Calculated properties

With r²SCAN, we obtain for a chlorine-on-carbon substitution in 211 MAX phase vanadium aluminium carbide (x_Cl = 25%) a density of states within about 0.4 eV of the Fermi level of 0.631 states/eV per atom.

Calculations on NiAs-type SnCu (P63/mmc) with r²SCAN yield a density of states within about 0.4 eV of the Fermi level of 0.281 states/eV per atom.

With PW91, we obtain for fluorite-type AuIn$_2$ a density of states within about 0.4 eV of the Fermi level of 0.340 states/eV per atom.

With LAK, we obtain for HfTiW2O8 (P1) a density of states within about 0.4 eV of the Fermi level of 0.404 states/eV per atom.

Calculations on lithium aluminide (LiAl) (I4$_1$/amd, No. 141) ((001) biaxial strain, ε$_∥$ = -0.75%) with WC (remark: doubtful: the k-mesh, or the interpolation on it, may be too coarse) yield a density of states within about 0.4 eV of the Fermi level of 0.166 states/eV per atom.

With optB88-vdW, we obtain for a sulfur-on-carbon substitution (site 2 of 2) in Ta$_2$NbC$_3$ (C2/m, No. 12) (1 of 15 replaced) a density of states within about 0.4 eV of the Fermi level of 0.347 states/eV per atom.

Calculations on a neutral carbon interstitial defect in molybdenum mononitride (MoN) (P6$_3$/mmc, No. 194) (supercell of 32 atoms) with LDA yield a density of states within about 0.4 eV of the Fermi level of 0.409 states/eV per atom.

Calculations on a neutral selenium interstitial in Ti$_5$Se$_4$ (I4/m, No. 87) (supercell of 27 atoms) with r2SCAN+rVV10 yield a density of states within about 0.4 eV of the Fermi level of 0.679 states/eV per atom.

With LDA, we obtain for InW (Pm-3m) a density of states within about 0.4 eV of the Fermi level of 0.850 states/eV per atom, a Drude plasma energy (mean over directions) of 6.677 eV, a resistivity times mean free path, ρλ (mean over directions) of 7.262 10⁻¹⁶ Ω m² and an energy of mixing from W and In in the Im-3m structure of 863.5 meV/atom.

Calculations on a bismuth-on-zirconium substitution (3-fold site) in ZrWN$_2$ (P$\bar{6}$, No. 174) (x_Bi = 11.1%) with r²SCAN yield a density of states within about 0.4 eV of the Fermi level of 0.149 states/eV per atom.

Calculations on PtPd$_3$Ni$_2$Si$_3$ (Amm2, No. 38) with PBEsol yield a density of states within about 0.4 eV of the Fermi level of 0.231 states/eV per atom.

With LDA, we obtain for a nitrogen-on-germanium substitution in Si$_4$GeC$_3$ (P$\bar{4}$3m, No. 215) (1 of 4 replaced) a density of states within about 0.4 eV of the Fermi level of 0.048 states/eV per atom.

Calculations on Mg4Ag5Cd (P4/mmm) with PBEsol yield a density of states within about 0.4 eV of the Fermi level of 0.277 states/eV per atom.

With r²SCAN, we obtain for SrCaMg$_4$ (P6$_3$mc, No. 186) (remark: doubtful) a density of states within about 0.4 eV of the Fermi level of 0.682 states/eV per atom.

With PBEsol, we obtain for D88 pentatitanium trisilicide a density of states within about 0.4 eV of the Fermi level of 0.687 states/eV per atom.

With r²SCAN, we obtain for a germanium-on-silicon substitution (next to 4 Hf and 4 Si) in C49 hafnium disilicide (x_Ge = 25%) a density of states within about 0.4 eV of the Fermi level of 0.237 states/eV per atom.

With PBEsol, we obtain for a niobium-on-titanium substitution in Zr$_2$TiN$_3$ (P$\bar{3}$m1, No. 164) (1 of 4 replaced) a density of states within about 0.4 eV of the Fermi level of 0.340 states/eV per atom.

With PBEsol, we obtain for a vanadium-on-hafnium substitution in AlB2-type hafnium diboride (P6/mmm, No. 191) (1 of 8 replaced) a density of states within about 0.4 eV of the Fermi level of 0.170 states/eV per atom.

With LDA, we obtain for Ga$_4$BiSb$_3$ (I4mm, No. 107) a density of states within about 0.4 eV of the Fermi level of 0.323 states/eV per atom and an energy of mixing from GaBi and GaSb in the P4/nmm structure of 1.922 meV/atom.

Calculations on a neutral silicon monovacancy in nickel disilicide (NiSi$_2$) (I4/mcm, No. 140) ((001)-oriented, in-plane biaxial strain of +0.8%, supercell size 24 atoms) with r²SCAN yield a density of states within about 0.4 eV of the Fermi level of 0.277 states/eV per atom.

Calculations on Zn substituting for Fe in Fe2Ni (P-3m1) (1 in 18) with PBE yield a density of states within about 0.4 eV of the Fermi level of 1.111 states/eV per atom, a spin polarisation near the Fermi level of -55.10 %, a net spin moment of the cell of 49.93 μB and a largest spin moment on one atom of 2.583 μB.

With PBEsol, we obtain for neutral zirconium on the tungsten site in ZrWSi (P31m, No. 157) (supercell of 27 atoms) a density of states within about 0.4 eV of the Fermi level of 0.765 states/eV per atom.

Calculations on a neutral Si interstitial in Ti2CoNiSi8 (Cmmm) (24-atom cell) with rev-vdW-DF2 yield a density of states within about 0.4 eV of the Fermi level of 0.331 states/eV per atom.

Calculations on orthorhombic platinum monosilicide (Pnma, No. 62) with PBE yield a density of states within about 0.4 eV of the Fermi level of 0.240 states/eV per atom.